Computed values

* AgSbTe2 (Fd-3m), (110) surface, 6.0 Å film: HSE06 calculated minimum vertical band gap 1.198 eV
* trigonal Zn2BeTe3 (No. 156): HSE06 calculated minimum vertical band gap 2.677 eV
* ZrPtSSe3 (Cm), sheet, 1 layer: r2SCAN+D3(BJ) calculated minimum vertical band gap 1.003 eV
* cubic TiCaF6 (No. 225): HSE12s calculated minimum vertical band gap 7.668 eV
* (010) orthorhombic ZnBaO2 surface (No. 33), film thickness 7.3 Å: HSE06 calculated minimum vertical band gap 3.557 eV
* monoclinic UB2O6 (No. 15), 2D sheet, thickness 1 layer: r2SCAN+D3(BJ) calculated minimum vertical band gap 2.924 eV
* (010) orthorhombic Ba2Se3 surface (No. 36), film thickness 13.2 Å: HSE12 calculated minimum vertical band gap 2.544 eV
* (001) SC16 GaAs surface (No. 205), film thickness 6.9 Å: r2SCAN calculated minimum vertical band gap 1.916 eV; vs experiment: bulk GaAs (cubic, F-43m): band gap 1.4 eV (298 K)